DFT results

B6Sb in R-3m by r²SCAN -> volume 10.3 Å3/atom